Computed values

crystal & symmetry & method & on-site exchange interaction J of the frontier d bands in the constrained random-phase approximation [eV] & energy cost of moving an electron between two ions divided by the hopping broadening of its orbitals & U/W (cRPA, frontier d bands) & cRPA Hubbard U for the frontier d bands [eV] \\
\hline
Sr3RuO6 & P21/c & constrained RPA (on r2SCAN's bands without spin) & 0.21 & 3.11 & 3.15 & 2.6 \\